| Compound | Space group | Functional | per-atom electron population of the occupied K(3p) states | Potassium 3p band centre (filled states only, valence band top at zero) [eV] | per-atom electron population of the occupied H(1s) states | Hydrogen 1s band centre (filled states only, valence band top at zero) [eV] | per-atom electron population of the occupied C(2p) states | Carbon 2p band centre (filled states only, valence band top at zero) [eV] |
|---|---|---|---|---|---|---|---|---|
| C4H3KO4 | Pbcm | r2SCAN+rVV10 | 6.0 | -10.62 | 0.6 | -5.74 | 2.4 | -4.75 |